Calculated properties

gas-phase ion-pair formation e⁻ + VEt3(OH) → VEt2(OH)⁺ (rearranged) + C2H5⁻ + e⁻ by B2GP-PLYP-D3(BJ)//ωB97X-D3(BJ) (remark: not checked against measurements; spin-contaminated) → thermochemical threshold energy at 0 K 8.94 eV